| Formula | Space group | Case | Theory | Remark | Result |
|---|---|---|---|---|---|
| ScCo4Zn | F-43m | neutral Zn vacancy, 24-atom cell | HSE12s | - | electronic density of states near the Fermi level (within about 0.4 eV) 0.367 states/eV per atom; spin polarization near E_F -11.95 %; total spin moment m_s of the cell 25.96 μB; maximum local spin moment 2.090 μB |
| monoclinic LiSbS | P21/m | - | r2SCAN | - | shortest nearest-neighbor distance 2.436 Å |
| β-FeB (001) | Pnma | 5.9 Å thick | PBEsol | - | net spin moment 0.9 Bohr magnetons per atom |
| hexagonal MgZr6Sn | P-6m2 | Ta replacing Zr (site 1 of 2), 1 of 18 replaced | PBEsol | - | substitutional energy 0.7 eV |
| tetragonal MnPd4 (001) | I4/m | 7.8 Å thick | PBEsol | not the ground state | WF 4.9 eV |
| tetragonal Nb14ZnSn | P4/mmm | Ta replacing Nb (site 1 of 5), 1 of 28 replaced | PBEsol | - | substitutional energy 0.1 eV |
| CaPdNiP2 | - | film with its surfaces parallel to the (100) planes, thickness of about 8 Å, with substitution of the outermost Ca by La | PBEsol | - | average nearest-neighbor distance ⟨d_NN⟩ 2.394 Å; separation of the outermost nuclei along the surface normal 6.161 Å; substituent–host nearest-neighbor distance in the film 2.996 Å |
| orthorhombic MgHf2O5 | Cmcm | - | r2SCAN | - | lattice constant a 3.939 Å; length of lattice vector b 10.26 Å; c-axis lattice parameter 10.36 Å; mass per unit volume 7.315 g cm⁻³; average nearest-neighbor distance ⟨d_NN⟩ 2.008 Å; mean nearest-neighbour (NN) distance of magnesium for a coordination number of 6 2.140 Å |